Q: What does HSE06 (partly with r²SCAN force constants) + T-matrix and Boltzmann transport give for cerium at the gallium position in wurtzite GaN (P6_3mc) (charge +1, no free-carrier scattering, averaged over directions) (remark: the same calculation in r2SCAN missed its lab check on dopants that give free carriers; the defect's scattering is probably a little low)?
A: The defect concentration n_d that lowers κ_L by 10% at 300 K is 2.4e+18 cm^-3 and the defect concentration n_d that lowers κ_L by 50% at 300 K is 5.3e+19 cm^-3.

Q: What does PBEsol (partly with r²SCAN force constants) + T-matrix and Boltzmann transport give for manganese at the gallium position in corundum-type Ga2O3 (charge +1, 3 unpaired electrons, no free-carrier scattering, averaged over directions) (remark: the same calculation in r2SCAN missed its lab check on dopants that give free carriers; the defect's scattering is probably a little low; leaves out scattering by the defect's spin or reorientation)?
A: The defect concentration n_d that lowers κ_L by 10% at 300 K is 3.1e+20 cm^-3.